Calculated properties

## ordered BiSbS0.5Se0.5Te2 (Cm, No. 8)
r2SCAN+D3(BJ) results
shortest S–neighbor distance in the first coordination shell: 2.583 Å
maximum first-shell S–neighbour separation r_max: 2.822 Å

## Cu2CdSnS2Se2 (C2, No. 5)
r2SCAN meta-GGA results
shortest S–neighbor distance in the first coordination shell: 2.282 Å
maximum first-shell S–neighbour separation r_max: 2.558 Å